At the rev-vdW-DF2 level, SiH2Cl adsorbed on the mixed cobalt/silicon-terminated (100) face of CoSi already covered with 3.4 CH2CHCH2 species per square nanometer (in-plane cell area 1.17 nm²) (remark: the layer rearranges into a higher form than its reference, and a lower one may exist) shows a smallest bond length between Si of the adsorbate and Co of the surface of 2.23 angstrom, a shortest adsorbate-surface Si-Si bond length of 2.58 angstrom, a smallest bond length between H of the adsorbate and Co of the surface of 1.58 angstrom, a smallest bond length between Cl of the adsorbate and Co of the surface of 2.53 angstrom, a d_max(Si-H) within the adsorbate of 1.79 angstrom and a Si–Cl bond length in the adsorbate of 2.24 angstrom.
According to RPBE//r²SCAN+rVV10, the etch step (*O)2SiF2 + HF(g) + H2O(g) → (*O)SiF3 + *OH + H2O(g) (HF breaking the Si-O back bond, with H2O as the proton's relay; once the site has reacted with 1 HF) on α-cristobalite SiO2(101) with 4.9 NH2 per nm² (simulation cell of 1.63 nm²) (remark: r2SCAN+rVV10 missed its lab check on barriers; the surface is metastable, as it has a lower form) has an Ea (from the adsorbed state) of 1.70 eV, a saddle-point energy relative to the separated-reactant asymptote of 0.98 eV and a transition-state energy relative to the adsorbed products of 1.02 eV.
According to DD-r²SCAN, a Cr atom occupying a Ti lattice site (Cr_Ti) in anatase titanium(IV) oxide (space group I41/amd) (N↑ − N↓ equivalent to 1 μB at q = +1 and 2 μB at q = 0) (remark: such values missed their lab check) has a photon energy of vertical emission on electron capture at charge +1, if radiative of 1.42 eV and a vertical defect-to-conduction-band transition energy, initial charge 0 of 3.69 eV.
At the ωB97M-V/SMD//B3LYP-D4 level, acid hydrolysis of the Y–O bond in the Y2O3 cluster model Y(OH)2(H2O)-OY(OH)2(H2O) by aqueous H3O⁺ (3 additional explicit water molecules, 1 M etchant, hydrolysis) (remark: this method missed its lab check; the metal has fewer neighbors than in many solids, so may react far more easily than its film; the metal may hold too few waters; ωB97M-V's barriers on metals are below measured ones; forms with a further bridge, which can be much lower, were left out) shows a gas-phase ΔEel part of the activation Gibbs energy at 25 °C of 72.3 kJ mol⁻¹, an implicit-solvent correction to the activation free energy at 25 °C of -34.6 kJ mol⁻¹, a ZPE correction to the activation free energy at 25 °C of 0.6 kJ mol⁻¹, a thermal enthalpy contribution to ΔG‡ at 25 °C of -6.0 kJ mol⁻¹ and an entropic component of the activation free energy (−TΔS, 25 °C) of 12.0 kJ mol⁻¹.
According to r²SCAN+rVV10, PH3/GaSb(110), clean surface (molecular adsorbate, areal density 0.63 nm⁻²) has a deformation energy of the substrate of 0.09 eV, an adsorbate contribution to the deformation energy of 0.10 eV, an interaction energy (E_int) of the distorted fragments, adsorbate and surface of -0.99 eV, a dispersion component of the adsorption energy from the nonlocal correlation functional of -0.17 eV, a ΔZPE of adsorption of 0.07 eV and a highest harmonic vibrational frequency of the adsorbate of 2449 cm^-1.
According to r²SCAN+rVV10, the reaction Zr(HCOO)* + F* + HCOOH(g) → Zr(HCOO)2* + HF(g) at a top Zr atom (originally bonded to 6 F; already out on the surface, 6.4 Å from its lattice site) on fluorinated m-ZrO2(-111) with 18.0 F/nm² (surface: rebuilt, cell area: 1.33 nm²) (remark: not checked against measurements; includes a rearrangement of the surface; the surface has many rebuilt forms, and lower ones may exist; the surface is metastable, as it has a lower form) has a ΔE_uptake of the ligand of -0.36 eV.
At the r²SCAN ΔSCF on r²SCAN+rVV10 geometries level, a C atom (in a molecule with no bond to the surface; bonded to 2 C and 2 Co) of intact adsorbed dicobalt hexacarbonyl tert-butylacetylene on β-Si3N4(0001) termination carrying 6.0 NH2 + 6.0 NH per nm² (surface coverage 0.67 nm⁻²) (remark: not checked against measurements) shows an initial-state part of the C 1s shift (relative to C bonded to 2 C and 2 Co in gaseous CCTBA) of -0.25 eV.
According to ωB97X-D3(BJ), the gas-phase abstraction Pt(MeCp)(CH3)3 + H → Pt(cyclo[C(CH2)CHCHCHCH])(CH3)3 + H2 has a ΔrS(298 K, 1 bar) of 17.7 J/(mol K).
At the r²SCAN+rVV10 level, zinc blende GaN with Ca on 25% of the cation sites and Nb on 12.5% of the cation sites (stress-free, one quasi-random Ga30Ca12Nb6N48 cell) (remark: not checked against measurements) shows an energy relative to the wurtzite phase of 36.6 meV per formula unit.
At the r²SCAN+rVV10//rev-vdW-DF2 level, the reaction CH3Cl* → CH3* + Cl* on Mo/Si-terminated tetragonal MoSi2(110) (remark: not checked against measurements) shows an energy change of the surface reaction, each species adsorbed on its own of -1.19 eV.
According to LAK on r²SCAN geometries, an O atom (bonded to 3 In and 1 Ga at 1.94 to 2.34 Å) in amorphous In-Ga oxide (In:Ga = 3:1) (defect-free, quenched sample 8) (remark: such values missed their lab check; a learned potential made the glass) has a ¹⁷O quadrupolar coupling constant C_Q of 2.63 MHz.
According to r²SCAN, an O atom (bonded to 2 In and 2 Zn; 3.70 Å from the defect) at interstitial H (charge +1; as a hydroxyl; nearest metals Zn at 2.4 Å, Zn at 2.5 Å, Zn at 2.5 Å, Zn at 2.7 Å and In at 3.2 Å) in amorphous In-Ga-Zn-O (In:Ga:Zn = 1:1:4) (remark: such values missed their lab check; a learned potential made the glass) has a ¹⁷O quadrupolar coupling constant C_Q of -2.75 MHz and a η (EFG) of 0.78.
At the rev-vdW-DF2 level, the reaction SiH4* → SiH3* + H* on Si-terminated IrSi(011) (axes b < a < c) precovered with 4.4 PF3 per nm² (in-plane cell area 1.57 nm²) (remark: this method missed its lab check on clean surfaces' barriers; the saddle is mainly another motion than the bond's breaking) shows an Ea from the adsorbed reactant of 0.19 eV and an apparent activation barrier, referenced to the gas-phase reactant of -0.05 eV.
According to r²SCAN, a pair made of Si at a substitutional site and N at a substitutional site (Si_Ge–N_Ge) in germanium (at the measured lattice, charge -1, Cs symmetry, local vibrational mode: the 2nd highest of 5) has a Δω_harm (²⁸Si→³⁰Si at defect Si) of -1.1 cm^-1 and a harmonic ¹⁴N → ¹⁵N isotope shift for the defect N atom of -14.8 cm^-1.
At the ωB97M-V//ωB97X-D3(BJ) level, the gas-phase dissociative electron attachment e⁻ + Ni(OH)(iPr-amd) → Ni(iPr-amd)⁻ (rearranged) + OH (iPr-amd: N,N'-diisopropylacetamidinato) (remark: not checked against measurements; spin-contaminated; lacks the spin-orbit correction) shows a 0 K thermochemical limit for the reaction of 3.43 eV.
At the r²SCAN level, the 15 non-hydroxyl O atoms (those within 4 Å of the defect) at interstitial H (charge +1; as a hydroxyl; nearest metals Ga at 2.3 Å, Zn at 2.3 Å, Ga at 2.4 Å, Ga at 2.5 Å and In at 2.8 Å) in amorphous In-Ga-Zn-O (In:Ga:Zn = 1:4:1) (remark: not checked against measurements; a learned potential made the glass; without the cell's charged background, about 0.2 eV higher per unit of positive charge) shows a mean initial-state O 1s core-level shift (CLS) in binding energy vs. the same atoms without the defect of 0.21 eV.